ScTaP2 (P-3m1) (+1% biaxial strain in the (0001) plane) was studied in GGA-PBEsol, where its mean density of states in a window of roughly ±0.2 eV centred on E_F equals 0.329 states/eV per atom, its elastic strain energy equals 2.235 meV per atom and its average in-plane stress (σ_xx + σ_yy)/2 (tensile > 0) equals 2.131 GPa. Within LDA (VWN), trigonal VWCrN₃ (P3m1) (lattice parameters set to TaWCrN₃ values) is found to have a mean density of states in a window of roughly ±0.2 eV centred on E_F of 0.620 states/eV per atom.